According to DFT (PBEsol), RbIrSe2 [P-3m1] (remark: without LO-TO splitting) has a top zone-centre optical mode of 219 cm⁻¹.
According to hybrid DFT (HSE06), orthorhombic Ba₂PbF₆ [Immm] ((010)-plane biaxial strain: +0.8%) (remark: without LO-TO splitting) has a top zone-centre optical mode of 305 cm⁻¹.
According to DFT (PBEsol), monoclinic BaTiV₂O₈ [C2/m] has a low-frequency dielectric constant of 23.1.
At the DFT (PBEsol) level, orthorhombic Au₂As [Immm] shows a ΔHf of 0.17 eV/atom.